Computed values

Calculations on Nb3GaSi5 [P3121, No. 152] with r2SCAN meta-GGA yield a resistivity times mean free path of 28.9 10⁻¹⁶ Ω m², a resistivity times mean free path, along the best axis of 23.7 10⁻¹⁶ Ω m², a resistivity times mean free path, along the worst axis of 32.6 10⁻¹⁶ Ω m² and a spin polarisation of the current, negative for the minority spin of 0.00 %.